DFT results

Within r2SCAN+rVV10, an isolated HfO2(110) slab of 5 cation layers cleaved from the bulk polar orthorhombic Pmn21 phase (bare slab, Miller indices for a 3.4 × 5.1 × 3.8 Å cell) (remark: not checked against measurements) is found to have a mean cation Bader charge QB in cation layer 1 from the surface, averaged over the upper and lower faces of 2.64 e, a mean cation Bader charge QB in cation layer 2 from the surface, averaged over the upper and lower faces of 2.66 e and a mean cation Bader charge QB in cation layer 3 from the surface, averaged over the upper and lower faces of 2.66 e.
a vacuum-separated Hf0.5Zr0.5O2 (011) slab containing 8 cation planes and constructed from the non-centrosymmetric orthorhombic structure (space group Pca2_1) (polar axis c, Hf and Zr in alternate planes, at +3% biaxial strain, with 1 × (OH⁻ added on the positive face and H⁺ added on the negative face) per 40 Å² cell) was studied in r2SCAN+rVV10 (remark: not checked against measurements), where its avg. cation Bader charge, cation layer no. 1 from positive polar face equals 2.62 e, its avg. cation Bader charge, cation layer no. 2 from positive polar face equals 2.65 e, its avg. cation Bader charge, cation layer no. 3 from positive polar face equals 2.66 e, its avg. cation Bader charge, cation layer no. 4 from positive polar face equals 2.67 e, its avg. cation Bader charge, cation layer no. 5 from positive polar face equals 2.67 e and its avg. cation Bader charge, cation layer no. 6 from positive polar face equals 2.66 e.
an unsupported (-111) nanosheet comprising 5 cationic layers of m-ZrO2 (P21/c) (biaxially strained by -3%, no adsorbates) was studied in r2SCAN+rVV10 (remark: not checked against measurements), where its mean cation Bader charge QB in cation layer 1 from the surface, averaged over the upper and lower faces equals 2.63 e, its mean cation Bader charge QB in cation layer 2 from the surface, averaged over the upper and lower faces equals 2.67 e and its mean cation Bader charge QB in cation layer 3 from the surface, averaged over the upper and lower faces equals 2.66 e.